Calculated properties

TaRuIrCo (space group No. 47), at 7.5 GPa by DFT-r2SCAN → volume 13.5 Å³ per atom